| crystal | system | method | remark | harmonic freq. (intensity-weighted avg.) [cm⁻¹] |
|---|---|---|---|---|
| silylated α-cristobalite SiO<sub>2</sub>(101) (OSiMe3 coverage 2.4 nm⁻², OH coverage 2.4 nm⁻²) | band of the symmetric C-H stretch of CH3 bonded to Si (the higher in wavenumber of 2 such; 2 modes per cell) at the reacting site after the step O-H* + HfCl4 → O-HfCl3* + HCl, 1.6 nm² cell | rev-vdW-DF2 | such values missed their lab check in r2SCAN+rVV10; one of several forms of this termination; the product may have lower forms | 2941 |